At the DD-PBE0 on HSE06 geometries level, a Ti–F defect pair (Ti_Zr–F_O) in monoclinic zirconia (charge 0, spin 1/2, on the O site with 3 Zr at a mean 2.09 Å, about C1 symmetry, nucleus: Zr with 7 O at 2.06 to 2.29 Å, 3.38 Å from the atom with the most spin) shows a net spin on the atom (in its Voronoi cell) of 0.004 electrons. According to PBEsol on HSE06 geometries, a vacancy–P defect pair (V_Si–P_Si) in 3C-silicon carbide in F-43m, cubic (3C polytype, charge 0, spin 3/2, about Cs symmetry, nucleus: C with 3 Si at 1.83 to 1.84 Å, 3.38 Å from the atom with the most spin, mean of 2 alike) has an isotropic ¹³C hyperfine coupling a of 35.4 MHz, an axial ¹³C hyperfine coupling b (A∥ = a + 2b) of 16.5 MHz and a net spin on the atom (in its Voronoi cell) of 0.584 electrons. According to PBEsol ΔSCF on r²SCAN geometries, Mo incorporated on the Ti sublattice in rutile titanium dioxide in P42/mnm, tetragonal (charge +2, atom: Ti with 6 O at 1.87 to 2.12 Å, 3.6 Å from the defect) (remark: such values missed their lab check, which had only other elements) has a core-level Ti 2p binding-energy shift (relative to the perfect crystal) of -0.08 eV. According to r²SCAN molecular dynamics, the recoil ejection of H from the surface of initially bare Si(100), with buckled dimers (p(2×2)), then modified (added HBr: 3.4 per nm²) (kick along the outward normal to the H atom, which has 1 H-Si bond to the surface and lies 0.62 Å below the highest atom, 1.18 nm² cell at 0 K, one trajectory after a recoil of 3.719 eV) has a force pulling the H back (at 2.13 fs) of 2.99 eV/Å, a force pulling the H back (at 4.96 fs) of 2.46 eV/Å, a force pulling the H back (at 9.25 fs) of 0.77 eV/Å and a force pulling the H back (at 15.35 fs) of 0.30 eV/Å. At the PBEsol level, Li and B co-doped wurtzite ZnO (8.33% and 8.33% of cation sites, respectively) (stress-free, one quasi-random Zn40Li4B4O48 cell, uniform polarization reversal through the layered hexagonal structure) (remark: the same calculation in r2SCAN+rVV10 missed its lab check; real films switch at far lower fields) shows an intrinsic coercive field from the path's steepest slope (forward) of 17.1 MV/cm and an intrinsic coercive field from the path's steepest slope (backward) of 23.6 MV/cm. At the HSE06 on r²SCAN geometries level, an O atom (bonded to 1 In and 3 Zn; 3.18 Å from the defect) at an O vacancy holding one H (charge +1; as H on metal; the missing O was bonded to 3 In and 1 Zn; nearest metals Zn at 2.0 Å, In at 2.3 Å, In at 2.4 Å, In at 2.8 Å and In at 2.8 Å) in amorphous mixed oxide of indium, gallium and zinc in the atomic proportions 5:1:6 (remark: such values missed their lab check; a learned potential made the glass) shows a quadrupole coupling C_Q of ¹⁷O of -2.99 MHz. At the RPBE//r²SCAN+rVV10 level, the reaction MeOH → OMe* + H* (dissociative adsorption) on clean (-111) face of m-HfO2 (1.31 nm² cell) (remark: not checked against measurements) shows an adsorption energy before reaction (negative if bound) of -0.58 eV and a reaction energy (from the separated reactants to the product) of -0.63 eV. According to HSE06 ΔSCF, an O atom (bonded to 1 H at 0.97 Å and 2 Al at 1.83 to 1.91 Å; bonded to the added H; 2.6 Å into the amorphous Al2O3 from the interface) at an O vacancy with added 2 H (charge +2; 1.2 Å into the amorphous Al2O3 from the interface) in a stack of bilayer of a-Al2O3 on top of a-InGaZn4O7 (remark: atoms' shifts narrowly missed their lab check; one small model of the interface; includes a wider rearrangement of the stack) has a core-level O 1s binding-energy shift (relative to the mean line inside the amorphous Al2O3 without the defect) of 2.02 eV. At the HISS level, near-interface Al vacancy in Al2O3/Al0.25Ga0.75N(0001) (4.1 Å into the Al0.25Ga0.75N from interface 2, the N face, (000-1), of Al0.25Ga0.75N against Al2O3, at a site bonded to 4 N) (remark: one site in one model; a broken-symmetry spin state; the same calculation in HSE06 missed its lab check) shows an effective correlation energy U (charge 0) of 0.46 eV. At the PBEsol on HSE06 geometries level, Os incorporated on the Al sublattice in 2H-aluminum nitride (charge 0, spin 1/2, about Cs symmetry, nucleus: N with 3 Al at 1.85 to 1.88 Å and 1 Os at 2.04 Å, 2.04 Å from the atom with the most spin, mean of 2 alike) shows an isotropic ¹⁴N hyperfine coupling a of 3.47 MHz, an axial ¹⁴N hyperfine coupling b (A∥ = a + 2b) of 4.37 MHz, a quadrupole coupling eQVzz/h of ¹⁴N of 1.96 MHz and a net spin on the atom (in its Voronoi cell) of 0.089 electrons. According to HSE06, Mn incorporated on the Zn sublattice in Zn4SeS3 in P-43m, cubic (an ordered alloy, with the pure elements as reservoirs) (remark: a hybrid suits this metal reservoir poorly; not checked against measurements) has a formation energy with Fermi level in mid gap of -0.82 eV, a most stable charge with Fermi level in mid gap of 0.00 e and a formation energy with Fermi level at valence band top (charge 0) of -0.82 eV. According to optB88-vdW on rev-vdW-DF2 geometries, an ordered monolayer of the sulfonic acid C6H6O3S (R-SO3H → RSO3* + H*, R = phenyl, H* on a surface anion) on bare wurtzite ZnO(10-10) (remark: not checked against measurements; a small difference, which magnifies errors) has a reaction energy per added molecule (on going from 2.39 to 2.98 per nm², negative if favourable) of -3.1 eV and a reaction energy per added molecule (on going from 2.98 to 3.98 per nm², negative if favourable) of -2.4 eV.